Compound	Case	Method	Remark	Result
a-InGaZnO (In:Ga:Zn = 1:1:4)	O atom (bonded to 1 Ga and 3 Zn; 3.88 Å from the defect) at interstitial H (charge -1; as a hydroxyl; nearest metals Zn at 2.5 Å, Zn at 2.5 Å, Zn at 2.5 Å, Zn at 2.8 Å and Ga at 3.2 Å)	LAK on r2SCAN geometries	such values missed their lab check; a learned potential made the glass; it may ionize in a larger cell; metals trap two of the electrons, and in HSE06 such forms are almost never as stable as charge +1	electric quadrupole coupling constant C_Q of the O-17 nucleus 2.31 MHz
amorphous In-Ga-Zn oxide (In:Ga:Zn = 10:1:1)	O atom (bonded to 3 In at 2.09 to 2.18 Å), defect-free, quenched sample 6	r2SCAN meta-GGA	such values missed their lab check; a learned potential made the glass	electric quadrupole coupling constant C_Q of the O-17 nucleus 2.49 MHz; quadrupolar asymmetry 0.72